Calculated properties

Within r2SCAN+rVV10, Ga2C2ON4 (R-3) is found to have a net magnetic moment μ of 0.00 μB per atom.

Within DFT-r2SCAN, TiV2Al (F-43m) is found to have a net magnetic moment μ of 0.03 μB per atom.

Mo3B4O15 (Pm) was studied in DFT-r2SCAN, where its net magnetic moment μ equals 0.00 μB per atom.

Within r2SCAN+U, MgCd2FeSn2O8 (P222_1) is found to have a net magnetic moment μ of 0.00 μB per atom.